{"formula": "ScSiTe", "sg": "P-3m1, #164", "xc": "DFT (r2SCAN)", "rigidity modulus [GPa]": 15, "E [GPa]": 40}
{"formula": "CrSeS", "sg": "Imma, #74", "xc": "DFT (r2SCAN)", "calculated density [g cm⁻³]": 4.57, "ΔE vs. competing phases [meV per atom]": 144, "crystal binding energy relative to isolated atoms [eV/atom]": 3.66, "total DOS at the Fermi energy [per eV per atom]": 0.76}